Computed values

r2SCAN+rVV10 gives Sc15N17 in P4/mmm a calculated direct gap Eg^dir of 0.31 eV.
r2SCAN+rVV10 predicts that AgCdBeBS4 (110) in I-4 has a surface formation energy of 0.60 J/m^2.